{"formula": "cubic Y2O3", "case": "Y-site Al adjacent to O-site N, charge +3, on the Y site with 6 O at 2.25 to 2.33 Å", "xc": "r2SCAN meta-GGA", "remark": "such values missed their lab check", "initial-state shift in O 1s core-electron binding energy (ΔCEBE) from its perfect-crystal value, for a single atom 3.9 Å from the defect center [eV]": 0.88, "initial-state shift in O 1s core-electron binding energy (ΔCEBE) from its perfect-crystal value, for a single atom 4.1 Å from the defect center [eV]": 0.92}
{"formula": "In-Ga-Zn oxide (amorphous, 1:3:6 metal atomic ratio)", "case": "O atom (of those within 4 Å) whose 1s level changes most at an O vacancy holding one H (charge -1; with two electrons trapped on metals)", "xc": "LAK ΔSCF on r2SCAN geometries", "remark": "not checked against measurements; a learned potential made the glass; without the cell's charged background, about 0.2 eV higher per unit of positive charge; some sites may ionize in a larger cell; some sites aren't minima in HSE06; some sites include a lasting rearrangement of the glass; most sites are probably less stable than at charge +1", "mean shift in O 1s core-electron binding energy (ΔCEBE) across 31 sites, measured from the oxygen average in the defect-free film [eV]": -0.47, "O 1s chemical shift with respect to the average O 1s binding energy in the defect-free film, lowest of 31 sites [eV]": -1.34, "O 1s chemical shift with respect to the average O 1s binding energy in the defect-free film, highest of 31 sites [eV]": 0.18, "mean O 1s binding-energy shift of the 4 sites coordinated by 2 Ga and 1 Zn, referenced to the mean for O in the defect-free film [eV]": 0.03, "mean O 1s binding-energy shift of the 6 sites coordinated by 1 Ga and 2 Zn, referenced to the mean for O in the defect-free film [eV]": -0.48, "mean O 1s binding-energy shift of the 3 sites coordinated by 1 Ga and 3 Zn, referenced to the mean for O in the defect-free film [eV]": -0.27}